AlScCa2S5 (Cmc21) by r2SCAN meta-GGA => mean electron effective mass 0.65 electron masses